Computed values

Task: estimate the SCAN+rVV10 result for Cu2VS4 (#111).
Answer: atomic volume 20 Å³ per atom

Task: estimate the DFT-PBEsol result for W4Nb3 (R-3m).
Answer: atomic volume 16 Å³ per atom

Task: estimate the DFT-PBEsol result for VW3CN3 (#25).
Answer: density of states N(E) averaged over approximately EF ± 0.2 eV 0.416 states/eV per atom, Hill shear modulus 246.5 GPa, Young's modulus E in the Hill approximation 611.0 GPa, Poisson's ratio (Hill) 0.239, longitudinal sound speed in the polycrystalline material 7.162 km/s and transverse elastic wave velocity in the polycrystal 4.192 km/s

Q: What does SevenNet-l3i5 (machine-learned potential) give for FePtP (P4/nmm)?
A: The atomic volume is 13 Å³ per atom.